NaPu2F8 [P-1, triclinic] by r2SCAN+U => formation energy per atom -3.87 eV atom⁻¹
C6H12N2O8 [P21/c, monoclinic] by r2SCAN+rVV10 shifted to the HSE06 gap => direct optical absorption onset E_onset at 1 μm⁻¹ 5.65 eV, calculated onset–gap separation (E_onset − E_gap) 0.08 eV, direct optical absorption onset E_onset at 10 μm⁻¹ 6.92 eV, α_dir(589 nm) 0.00 per μm, maximum theoretical PV efficiency for a 0.5-micrometer-thick absorber (direct absorption only) 0.0 %
ScZrMoO6 [P42nm, tetragonal] by r2SCAN+U => avg. Bader charge (Sc) 2.15 e, avg. Bader charge (Zr) 2.71 e, avg. Bader charge (Mo) 2.71 e, avg. Bader charge (O) -1.26 e
Cd4Te3S [Pmm2] by r2SCAN+rVV10 => bandgap pressure coefficient αP 46.6 meV/GPa, calculated ∂Eg/∂(ln V) -2.17 eV, calculated direct band gap deformation potential ∂Eg,dir/∂ln V -2.17 eV, B 46.4 GPa
La4SiTe2Se [P2/m, monoclinic] by r2SCAN+rVV10 => shear modulus of elasticity 34.4 GPa, tensile modulus 87.2 GPa, negative ratio of transverse to axial strain 0.27, mass per unit volume 6.03 g/cm3, B 62.6 GPa, universal anisotropic index 1.9
Zr3Ti [P63/mmc] by r²SCAN => bulk modulus 98 GPa
chromium gallium carbide (Cr2GaC) [R3m, rhombohedral] by r²SCAN => elastic stiffness constant C11 286 GPa, elastic stiffness constant C12 59.8 GPa, elastic stiffness constant C13 80.1 GPa, elastic stiffness constant C33 281 GPa, elastic stiffness constant C44 109 GPa, elastic stiffness constant C14 -10.2 GPa
LiSr3BiO6 [C2/c, monoclinic] by r²SCAN => distance between the nearest bismuth and oxygen atoms 2.10 Å, distance between the nearest lithium and oxygen atoms 2.23 Å, distance between the nearest strontium and oxygen atoms 2.45 Å